Sr2Hg2PAs in P-6m2 was studied in PET-OMat-S (machine-learned potential), where its E_f equals -0.56 eV/atom.
ZnCdHg2S4 in I-4 was studied in CAM-B3LYP, where its polycrystalline shear wave velocity equals 2.006 km/s and its Debye temperature (elastic) equals 231.3 K.
AlB2-type zirconium boride in P6/mmm (+4.5% [11-20]/[1-100] shear strain) was studied in MACE-MPA-0 (machine-learned potential), where its frequency of the lowest Γ-point optical mode (negative values denote imaginary frequencies) equals 396.4 cm^-1.
Hg7S3Te4 in Imm2 was studied in HSE06 hybrid DFT, where its calculated Eg equals 0.00 eV.
Within DFT (PBEsol), ScIn3GaN5 in R3m is found to have a B0 of 145 GPa.
Within DFT (PBEsol), Ti6PtIn in Pm-3 is found to have a V/N of 16.3 Å³/atom.
SrMg2AuGa in I4mm was studied in SOGGA11, where its V/N equals 25.6 Å³/atom.
Within DFT (PBEsol), Pt2ZnCu5 in I4/mmm is found to have a DOS within ~0.2 eV of EF of 0.237 states/eV per atom, a Hill-averaged shear modulus GH of 75.55 GPa, a Hill-averaged Young's modulus of 200.6 GPa, an elastic constant C11 of 319.7 GPa, an elastic constant C12 of 104.8 GPa and an elastic constant C13 of 159.8 GPa.